DFT results

- wurtzite zinc monoxide [P63mc], V_Zn defect, charge -1, spin 1/2, about Cs symmetry, nucleus: Zn with 4 O at 1.94 to 2.00 Å, 2.0 Å from the atom with the most spin, mean of 2 alike: r2SCAN on HSE06 geometries eQV_zz/h (⁶⁷Zn) 13.4 MHz, N↑ − N↓ in the atom's Voronoi cell 0.009 electrons
- InGaZnO4 (indium gallium zinc oxide) [P2/m], Sn_In–V_In center, Ga and Zn ordered in rows, charge -1, spin 1/2, on the In site with 6 O at a mean 2.19 Å and the In site with 6 O at a mean 2.19 Å, about C1 symmetry, nucleus: Zn with 5 O at 1.97 to 2.20 Å, 2.02 Å from the atom with the most spin: DD-PBE0 on HSE06 geometries eQV_zz/h (⁶⁷Zn) -7.90 MHz, N↑ − N↓ in the atom's Voronoi cell 0.006 electrons
- c-elemental silicon, C_Si–Zn_Si center, charge -1, spin 1/2, about Cs symmetry, nucleus: Zn with 1 C at 2.12 Å and 3 Si at 2.42 to 2.53 Å, part of the defect, 2.51 Å from the atom with the most spin: HSE eQV_zz/h (⁶⁷Zn) 29.8 MHz, electric field gradient asymmetry parameter 0.53, N↑ − N↓ in the atom's Voronoi cell 0.120 electrons, site-projected net spin of s character (PAW sphere) -0.003 electrons, PAW-sphere p spin population of the atom 0.048 electrons, integrated d spin density inside the atomic PAW sphere 0.011 electrons